{"compound": "Mg17Zn9MoO27", "space_group": "R3m", "method": "r²SCAN", "volume [Å³ per atom]": 9.6}